Calculated properties

Task: estimate the DFT (PBE) result for rhombohedral SbInNi2O6 in R3 (+3% (0001) biaxial strain, out-of-plane dimension fixed).
Answer: magnetization M 0.00 μB per atom

Task: estimate the DFT (r2SCAN) result for trigonal CoCu in P3m1 (+1.5% (0001) biaxial strain, out-of-plane dimension fixed).
Answer: magnetization M 0.91 μB per atom

Q: What does PBEsol+U give for Eu2TiO4 in I4/mmm?
A: The magnetization M is 1.99 μB per atom.

Task: estimate the PBE+D3(BJ) result for trigonal NbMoSe3Te in P3m1.
Answer: magnetization M 0.04 μB per atom

Task: estimate the DFT (r2SCAN) result for rutile VO2 in P4_2/mnm (+0.8% isotropic strain within the (100) plane).
Answer: magnetization M 0.33 μB per atom

Q: What does DFT (r2SCAN) give for LaFeGe in P-62m (on the lattice of ScFeGe)?
A: The magnetization M is 0.79 μB per atom.

Q: What does DFT (PBE) give for orthorhombic V2Cr2W2Si5 in Ibam?
A: The magnetization M is 0.15 μB per atom.

Q: What does DFT (r2SCAN) give for rhombohedral PbCd2V2O8 in R-3m?
A: The magnetization M is 0.00 μB per atom.

Task: estimate the DFT (PBE) result for tetragonal VMnNiSi in I-4m2 (at 16 GPa) (remark: doubtful).
Answer: magnetization M 0.00 μB per atom

Task: estimate the DFT (LDA) result for tetragonal Rb2MnF4 in I4/mmm (+1.5% isotropic strain within the (001) plane).
Answer: magnetization M 0.00 μB per atom

Task: estimate the DFT (PBEsol) result for LiFeAs2O7 in C2.
Answer: magnetization M 0.45 μB per atom

Task: estimate the DFT (PBE) result for tetragonal Nd2SbO2 in I4/mmm (+2% isotropic strain within the (110) plane).
Answer: magnetization M 1.24 μB per atom